Calculated properties

| formula | case | method | remark | result |
|---|---|---|---|---|
| gas-phase reaction NF2Cl → NF2 + Cl | - | r2SCAN-D4//PBE0-D3(BJ) | not checked against measurements | bond dissociation enthalpy, ΔH_298 144.3 kJ mol⁻¹ |
| gas-phase reaction CoEt(CO)4 → Co(CO)4 + Et | - | ωB97M-V//PBE0-D3(BJ) | unsure, as CCSD(T) disagrees | bond dissociation enthalpy, ΔH_298 146.9 kJ mol⁻¹; ΔG_rxn at 298 K and 1 bar 87 kJ mol⁻¹; ΔG_rxn at 500 K and 1 bar 46 kJ mol⁻¹; ΔG_rxn at 700 K and 1 bar 6 kJ mol⁻¹ |
| gas-phase reaction Zr(nBu)(NMe2)3 → Zr(NMe2)3 + nBu | - | CCSD(T)//PBE0-D3(BJ) | not checked against measurements | bond dissociation enthalpy, ΔH_298 292.9 kJ mol⁻¹ |
| the gas-phase reaction MgCp2(py) → MgCp2 + pyridine | py: pyridine | ωB97M(2)//PBE0-D3(BJ) | not checked against measurements | bond dissociation enthalpy, ΔH_298 39.0 kJ mol⁻¹ |
| gas-phase reaction Ga(NH2)(NMe2)2 → Ga(NMe2)2 + NH2 | - | ωB97M(2)//PBE0-D3(BJ) | not checked against measurements | bond dissociation enthalpy, ΔH_298 374.5 kJ mol⁻¹ |
| gas-phase reaction CdF → Cd + F | - | CCSD(T)//PBE0-D3(BJ) | - | bond dissociation enthalpy, ΔH_298 232.6 kJ mol⁻¹ |
| gas-phase reaction BMe2(NEt2) → BMe2 + NEt2 | - | PBE0-D3(BJ) | not checked against measurements | bond dissociation enthalpy, ΔH_298 493.4 kJ mol⁻¹; reaction entropy at 298 K and 1 bar 201 J/(mol K) |
| gas-phase reaction SiF3Br → SiF2Br + F | - | ωB97M(2)//PBE0-D3(BJ) | - | bond dissociation enthalpy, ΔH_298 660.0 kJ mol⁻¹ |